Simulation summary

formula; space group; case; functional; remark; E_f [eV]
SnPb2Ge3; I-4m2; neutral Ge-on-Sn antisite, 30-atom cell, from the pure elements; r²SCAN+SOC; doubtful: it includes the strain energy of another functional's geometry; 0.18